Calculated properties

YCo5P3 (space group Cmcm) was studied in DFT-r2SCAN, where its yttrium site moment equals -0.06 μB.

Within DFT-r2SCAN, GdNaO8S2 (space group No. 11) is found to have a gadolinium site moment of 6.87 μB.

AuCSc3 (space group No. 221) was studied in DFT-r2SCAN, where its scandium site moment equals 0.14 μB and its gold site moment equals 0.11 μB.

Within r2SCAN+U, SrPuO3 (space group Pnma) is found to have a plutonium site moment of 3.58 μB.

C14H8CuN4S2 (space group C2/c) was studied in r2SCAN+rVV10, where its copper site moment equals 0.68 μB.

Fe2Ni9Sn (space group No. 123) was studied in DFT-r2SCAN, where its iron site moment equals 3.22 μB.

Within r2SCAN+U, ClK4NpO10S2 (space group No. 13) is found to have a neptunium site moment of 1.57 μB.

Within DFT-r2SCAN, GdNaP2S6 (space group No. 2) is found to have a gadolinium site moment of 6.99 μB.

Within DFT-r2SCAN, MnRuTi2 (space group No. 123) is found to have a titanium site moment of -0.47 μB, a manganese site moment of 1.77 μB and a ruthenium site moment of 0.16 μB.

Within r2SCAN+U+rVV10, CoF2O6S2 (space group No. 147) is found to have a cobalt site moment of 2.65 μB.

VNiRhIr (space group Pmmm) was studied in DFT-r2SCAN, where its vanadium site moment equals -0.38 μB, its nickel site moment equals 0.53 μB, its rhodium site moment equals 0.32 μB and its iridium site moment equals 0.25 μB.

Cs2Pa2S5 (space group No. 64) was studied in r2SCAN+rVV10, where its protactinium site moment equals 0.80 μB.

AlCa6Sb2 (space group No. 189) was studied in r2SCAN+rVV10, where its aluminum site moment equals -0.06 μB.

Br6CrKTl2 (space group No. 148) was studied in r2SCAN+U+rVV10, where its chromium site moment equals 2.89 μB.

Within r2SCAN+rVV10, Br2ClU (space group No. 63) is found to have a uranium site moment of 2.68 μB.

Within DFT-r2SCAN, BaF6NaPd (space group No. 5) is found to have a palladium site moment of 0.61 μB.

AgAsO6Rh (space group No. 163) was studied in DFT-r2SCAN, where its silver site moment equals 0.33 μB.

FeRu2V3 (space group No. 123) was studied in DFT-r2SCAN, where its iron site moment equals 2.29 μB and its ruthenium site moment equals 0.14 μB.

Within r2SCAN+rVV10, Cs4MnS4 (space group No. 137) is found to have a manganese site moment of 2.79 μB and a sulfur site moment of -0.04 μB.

Within DFT-r2SCAN, F5N2Sr4 (space group No. 71) is found to have a nitrogen site moment of 0.21 μB.

CaLa2VO6 (space group P21/c) was studied in r2SCAN+U, where its vanadium site moment equals 0.79 μB.

Within r2SCAN+rVV10, C4H12CuN10O8 (space group No. 14) is found to have a copper site moment of 0.63 μB.

inverse Heusler CrFe2Ga was studied in DFT-r2SCAN, where its chromium site moment equals -2.84 μB.

Within DFT-r2SCAN, Tl2PaNpO6 (space group I4/mmm) is found to have a neptunium site moment of 1.81 μB.